First-principles data

amorphous Ga-Zn oxide (Ga:Zn = 1:1), Zn atom (neighbours O at 1.97, 2.03, 2.04, 2.12 and 2.48 Å; nearest metal Ga at 2.87 Å), defect-free, quenched sample 7; HSE06 ΔSCF on r2SCAN geometries (remark: not checked against measurements; a learned potential made the glass); Zn 2p core-level binding energy shift relative to the Zn average in the defect-free film 0.27 eV
amorphous In-Ga-Zn oxide (In:Ga:Zn = 1:1:2), Zn atom (neighbours O at 1.90, 1.96 and 2.00 Å; H at 1.64 Å; nearest metal Zn at 2.70 Å; 1.64 Å from the defect) at an O vacancy with one H 3.1 Å away (charge -1; as H on metal; the missing O was bonded to 1 In, 1 Ga and 2 Zn; the metals nearest to the vacant site are In at 1.7 Å, In at 2.1 Å, Zn at 2.2 Å, Ga at 2.7 Å and Zn at 3.2 Å); r2SCAN ΔSCF (remark: not checked against measurements; a learned potential made the glass; metals trap two of the electrons, and in HSE06 such forms are almost never as stable as charge +1; includes a lasting rearrangement of the glass; without the cell's charged background, about 0.2 eV higher per unit of positive charge); Zn 2p core-level binding energy shift relative to the Zn average in the defect-free film -0.21 eV
amorphous ternary oxide containing indium and zinc in a mole ratio of 1 to 3, Zn atom (neighbours O at 1.94, 1.96 and 2.00 Å; H at 1.62 Å; nearest metal Zn at 3.11 Å; 1.62 Å from the defect) at interstitial H (charge -1; as H on metal; nearest metals Zn at 1.6 Å, Zn at 1.9 Å, In at 2.2 Å, Zn at 3.0 Å and Zn at 3.1 Å); r2SCAN ΔSCF (remark: not checked against measurements; a learned potential made the glass; usually not the lowest form at this charge; without the cell's charged background, about 0.2 eV higher per unit of positive charge); Zn 2p core-level binding energy shift relative to the Zn average in the defect-free film 0.01 eV
amorphous ternary oxide containing indium and zinc in a mole ratio of 1 to 5, Zn atom (with a share of the trapped electrons; neighbours O at 1.95, 2.02 and 2.02 Å; nearest metal In at 2.55 Å; 4.16 Å from the defect) at interstitial H (charge -1; as a hydroxyl; nearest metals Zn at 2.4 Å, Zn at 2.4 Å, Zn at 2.7 Å, Zn at 2.7 Å and Zn at 3.0 Å); LAK ΔSCF on r2SCAN geometries (remark: not checked against measurements; a learned potential made the glass; it may ionize in a larger cell; metals trap two of the electrons, and in HSE06 such forms are almost never as stable as charge +1; includes a lasting rearrangement of the glass; without the cell's charged background, about 0.2 eV higher per unit of positive charge); Zn 2p core-level binding energy shift relative to the Zn average in the defect-free film -0.22 eV
amorphous In-Ga-Zn-O (In:Ga:Zn = 1:3:6), Zn atom (neighbours O at 1.90, 1.91, 1.98 and 2.06 Å; nearest metal Ga at 2.87 Å; 2.47 Å from the defect) at an O vacancy (charge +2; the missing O was bonded to 1 In and 3 Zn; nearest metals Zn at 2.0 Å, Zn at 2.0 Å, In at 2.4 Å, Zn at 2.5 Å and Zn at 2.9 Å); HSE06 ΔSCF on r2SCAN geometries (remark: not checked against measurements; a learned potential made the glass; without the cell's charged background, about 0.2 eV higher per unit of positive charge); Zn 2p core-level binding energy shift relative to the Zn average in the defect-free film 0.30 eV
amorphous ternary oxide containing gallium and zinc in a mole ratio of 1 to 5, Zn atom (neighbours O at 1.87, 1.93 and 1.96 Å; nearest metal Zn at 2.72 Å; 2.69 Å from the defect) at an O vacancy (charge +2; the missing O was bonded to 4 Zn; nearest metals Zn at 2.1 Å, Zn at 2.6 Å, Zn at 2.7 Å, Zn at 2.8 Å and Zn at 3.4 Å); r2SCAN ΔSCF (remark: not checked against measurements; a learned potential made the glass; without the cell's charged background, about 0.2 eV higher per unit of positive charge); Zn 2p core-level binding energy shift relative to the Zn average in the defect-free film 0.88 eV
a-HfO2 on a-InGaZn4O7, Zn atom (bonded to 4 O at 1.88 to 2.02 Å; 5.0 Å from the defect's centre; 6.9 Å into the amorphous InGaZn4O7 from the other interface) at N on O's site with added H (charge +6; 4.0 Å into the amorphous InGaZn4O7 from the interface) in a stack; r2SCAN ΔSCF on HSE06 geometries (remark: atoms' shifts narrowly missed their lab check; one small model of the interface; includes a wider rearrangement of the stack; an unsure alignment; atoms move off their sites); XPS binding-energy shift of Zn 2p from the same atom's defect-free value 0.10 eV